First-principles data

We ran RPBE//rev-vdW-DF2 on H abstraction from HCOOH* forming COOH* and H* on Rh(111) functionalized with 1.3 acac per nm² (1.57 nm² cell, acac: acetylacetonate) (remark: the clean surface's value is doubtful; the clean surface's cell may differ in width) and found that its transition-state destabilization relative to the clean surface, both energies referenced to the gas (positive = less stable) is 0.21 eV.